Calculations on InAl$_{5}$P$_{2}$As$_{4}$ (space group Pmm2) (+1.2% biaxial strain in the (010) plane) with PET-OMat-S (machine-learned potential) yield an energy relative to the unstrained structure of 2.914 meV/atom and a mean in-plane stress (negative in compression) of 1.655 GPa.